First-principles data

* NaCl-type lanthanum monotelluride, 4.5 GPa: WC density of states within about 0.2 eV of the Fermi level 0.630 states/eV per atom, mean Fermi velocity 6.957 10⁵ m/s, Drude plasma energy (mean over directions) 5.246 eV, resistivity times mean free path, ρλ (mean over directions) 13.12 10⁻¹⁶ Ω m²
* rhombohedral Li<sub>5</sub>Zr<sub>2</sub> [R-3m]: PW91 density of states within about 0.2 eV of the Fermi level 0.747 states/eV per atom